DFT (PBEsol) gives kyanite (Al$_2$SiO$_5$) (uniaxial [010] strain of +3%) an electron effective mass m* of 0.40 m₀. r2SCAN+D3(BJ) gives C4Cl3CoO4Ge (R3) (at 2 GPa) an electron effective mass m* of 1.92 m₀. As measured, unstrained WO3 (P21/c) has an electron mass of 0.9 m_e (298 K, approximate value). MS-PBEl gives hexagonal tungsten(VI) oxide (P6/mmm, hexagonal) (+1% equibiaxial strain in (11-20)) an electron effective mass m* of 0.26 m₀. DFT (PBEsol) predicts that BaCaPb (Pnma) (remark: doubtful: the gap is so narrow that the bands may be inverted) has an electron effective mass m* of 0.12 m₀. rVV10 predicts that C$_3$H$_3$BrN$_2$S$_3$ (P2$_1$/m, monoclinic) has an electron effective mass m* of 3.61 m₀. DFT (LDA) gives the magnesium cadmium sulfide MgCdS$_2$ (P-4m2, tetragonal) an electron effective mass m* of 0.20 m₀. mBJ gives SnSi2O6 (C222) (-2.4% biaxial strain in the (001) plane) an electron effective mass m* of 0.84 m₀. DFT (r2SCAN) gives hafnium germanate (HfGeO$_4$) (I-4m2, tetragonal) an electron effective mass m* of 0.50 m₀. DFT (PBEsol) predicts that the barium gallium selenide BaGa$_2$Se$_4$ (Cccm, orthorhombic) has an electron effective mass m* of 0.35 m₀. optB86b-vdW predicts that PbCd$_2$SSe$_2$ (Cm, monoclinic) (using the HgCd$_2$SSe$_2$ cell parameters) has an electron effective mass m* of 0.53 m₀. DFT (r2SCAN) predicts that the tin tantalum oxide Sn$_2$Ta$_2$O$_7$ (C2/m, monoclinic) (+2% equibiaxial strain in (001)) has an electron effective mass m* of 1.05 m₀. DFT (PBEsol) gives InGa$_5$BN$_7$ (R3m, rhombohedral) an electron effective mass m* of 0.16 m₀. mBJ predicts that n-decane (C$_{10}$H$_{22}$) (P = 2 GPa) has an electron effective mass m* of 0.97 m₀. r2SCAN+D4 predicts that C14H8Se2 (P21/c) has an electron effective mass m* of 2.20 m₀. DFT (PBEsol) gives the Tl-Na-Bi compound TlNa$_2$Bi (Pmmn, orthorhombic) (remark: doubtful: the gap is so narrow that the bands may be inverted) an electron effective mass m* of 0.13 m₀. AM05 predicts that the cadmium aluminum phosphide Cd$_3$Al$_2$P$_4$ (C2/c, monoclinic) (remark: doubtful) has an electron effective mass m* of 0.33 m₀.